Simulation summary

GFN1-xTB (tight binding) predicts that zinc-blende SiGe [F-43m] (at 2 GPa) has an enthalpy relative to the wurtzite structure of -13.21 meV/atom.
PW91 predicts that rock-salt AlN (at a pressure of 3 GPa) has an enthalpy relative to the wurtzite structure of 141.6 meV/atom.
LDA gives zinc-blende CdS (at a pressure of 3 GPa) (remark: doubtful: it includes the strain energy of another functional's geometry) an enthalpy relative to the wurtzite structure of 0.710 meV/atom.